Calculated properties

- CH3CH(CH3)OH* → CH3CH(CH2)OH* + H* on Ru(0001) precovered with 9.8 O/nm², 1.02 nm² cell: harmonic transition-state theory on optB88-vdW//rev-vdW-DF2 (remark: the same calculation in rev-vdW-DF2 missed its lab check on clean surfaces' barriers; the barrier may be too high, as the path starts above the reactants' lowest state; may be too fast, as any rise to the separated fragments isn't counted) log10(kf/s⁻¹) at 200 °C 1.2, log10(kf/s⁻¹) at 300 °C 3.0, log10(kf/s⁻¹) at 400 °C 4.2